At the LAK level, rhombohedral As1 Li2 O6 Ta1 [R3̄, rhombohedral] shows a calculated direct gap Eg,dir of 3.980 eV.